DFT results

rev-vdW-DF2 run on PdNb2S6 [C2/m] finished: unit-cell edge length a = 11.87 angstrom, b = 3.258 angstrom, lattice parameter c = 9.958 angstrom, ρ = 4.642 g/cm3, average nearest-neighbor distance ⟨dNN⟩ = 2.413 angstrom, ∠(a, c) of the conventional cell = 115.8 deg
GGA-PBEsol run on ordered Sn0.5Si0.5C [P3m1] finished: unit-cell edge length a = 3.320 angstrom, lattice parameter c = 16.41 angstrom